DFT results

We ran DFT-r2SCAN on F-decorated O vacancy near the interface of amorphous HfO₂ on amorphous SiO₂ (within non-crystalline SiO₂, 0.8 Å from interface no. 1) (remark: one site in one model; shallow levels aren't counted) and found that its charge state stable throughout the band gap of amorphous HfO₂ is 1 e.